DFT results

r²SCAN gives PrRhS<sub>3</sub> (Pnma) a theoretical density of 5.86 g/cc and an energy above the lowest-energy combination of other phases of 10 meV/atom. As measured, MoO3 (molybdite, Pnma) has a density of 4.72 g/cm³. As measured, MoO3 (orthorhombic, Pnma) has a cohesive energy of 2136 kJ/mol (atomization energy at 0 K). r²SCAN gives MoO<sub>3</sub> (C2) a theoretical density of 4.02 g/cc and a cohesive energy of 5.54 eV per atom. r²SCAN predicts that Ca<sub>7</sub>O<sub>27</sub>Ta<sub>8</sub> (R3m) has a theoretical density of 6.31 g/cc, an energy above the lowest-energy combination of other phases of 82 meV/atom and a cohesive energy of 6.93 eV per atom. r²SCAN predicts that Sc<sub>4</sub>C<sub>2</sub>SbHF (R3m) has a theoretical density of 4.43 g/cc, a cohesive energy of 5.44 eV per atom and a N(E<sub>F</sub>) of 0.195 per eV per atom.